Simulation summary

Crystal & System & Theory & Remark & Result \\
\hline
InGaZnO$_4$ with an amorphous structure & O atom (bonded to 2 In, 1 Ga and 1 Zn; 3.16 Å from the defect) at an O vacancy (charge +2; the missing O was bonded to 2 In, 1 Ga and 1 Zn; nearest metals Ga at 2.1 Å, In at 2.4 Å, Zn at 2.6 Å, In at 2.8 Å and Zn at 3.2 Å) & HSE06 on r²SCAN geometries & such values missed their lab check; a learned potential made the glass; includes a lasting rearrangement of the glass & oxygen-17 quadrupolar coupling C_Q 2.39 MHz \\
non-crystalline In–Ga–Zn oxide with [In]:[Ga]:[Zn] = 3:1:1 & O atom (bonded to 4 In; 3.23 Å from the defect) at an O vacancy holding one H (charge -1; as H on metal; the missing O was bonded to 3 In and 1 Ga; nearest metals Ga at 1.7 Å, In at 2.4 Å, In at 2.6 Å, In at 2.9 Å and In at 3.4 Å) & HSE06 on r²SCAN geometries & such values missed their lab check; a learned potential made the glass; it may ionize in a larger cell; metals trap two of the electrons, and in HSE06 such forms are almost never as stable as charge +1; includes a lasting rearrangement of the glass & oxygen-17 quadrupolar coupling C_Q 2.22 MHz \\
non-crystalline In–Ga–Zn oxide with [In]:[Ga]:[Zn] = 2:1:1 & O atom (bonded to 2 In and 2 Zn; 2.93 Å from the defect) at interstitial H (charge -1; as H on metal; nearest metals In at 1.8 Å, Ga at 2.6 Å, Zn at 2.7 Å, Zn at 2.7 Å and In at 2.7 Å) & LAK on r²SCAN geometries & such values missed their lab check; a learned potential made the glass; usually not the lowest form at this charge; includes a lasting rearrangement of the glass & oxygen-17 quadrupolar coupling C_Q 1.21 MHz \\
In$_2$O$_3$ with an amorphous structure & O atom (bonded to 4 In; 3.69 Å from the defect) at interstitial H (charge +1; as a hydroxyl; nearest metals In at 2.6 Å, In at 2.6 Å, In at 2.8 Å, In at 2.8 Å and In at 3.5 Å) & LAK on r²SCAN geometries & such values missed their lab check; a learned potential made the glass & oxygen-17 quadrupolar coupling C_Q 3.20 MHz \\
non-crystalline In–Ga–Zn oxide with [In]:[Ga]:[Zn] = 1:1:2 & O atom (bonded to 1 In and 3 Zn; 3.18 Å from the defect) at an O vacancy (charge +2; the missing O was bonded to 2 In and 2 Zn; nearest metals Zn at 2.0 Å, In at 2.4 Å, In at 2.4 Å, Zn at 3.0 Å and Ga at 3.4 Å) & DFT-r2SCAN & such values missed their lab check; a learned potential made the glass; includes a lasting rearrangement of the glass & oxygen-17 quadrupolar coupling C_Q 2.37 MHz; quadrupole asymmetry parameter η 0.70 \\
amorphous In-Ga-Zn oxide (In:Ga:Zn = 1:2:1) & O atom (bonded to 2 Ga and 1 Zn; 2.89 Å from the defect) at an O vacancy holding two H (charge +2; as one H on metal and a hydroxyl; the missing O was bonded to 1 Ga and 3 Zn; nearest metals Zn at 1.8 Å, Zn at 1.9 Å, Zn at 2.1 Å, Ga at 2.4 Å and In at 3.4 Å) & LAK on r²SCAN geometries & such values missed their lab check; a learned potential made the glass & oxygen-17 quadrupolar coupling C_Q 5.01 MHz \\
amorphous In-Zn mixed oxide with a molar In-to-Zn ratio of 1:2 & O atom (bonded to 1 In and 2 Zn; to 2 In and 2 Zn without the defect; 3.82 Å from the defect) at an O vacancy holding two H (charge +2; as one H on metal and a hydroxyl; the missing O was bonded to 2 In and 2 Zn; nearest metals Zn at 2.0 Å, In at 2.1 Å, In at 2.6 Å, Zn at 3.0 Å and Zn at 3.0 Å) & HSE06 on r²SCAN geometries & such values missed their lab check; a learned potential made the glass & oxygen-17 quadrupolar coupling C_Q 2.60 MHz \\
amorphous In-Ga mixed oxide with a molar In-to-Ga ratio of 1:5 & O atom (of a hydroxyl; neighbours Ga at 1.86 Å (which has 4 O), Ga at 1.96 Å (5 O); H at 0.982 Å; 0.98 Å from the defect) at interstitial H (charge +1; as a hydroxyl; nearest metals Ga at 2.3 Å, Ga at 2.4 Å, Ga at 2.5 Å, Ga at 2.8 Å and Ga at 3.4 Å) & DFT-r2SCAN & such values missed their lab check; a learned potential made the glass; includes a lasting rearrangement of the glass & oxygen-17 quadrupolar coupling C_Q 7.42 MHz; quadrupole asymmetry parameter η 0.31 \\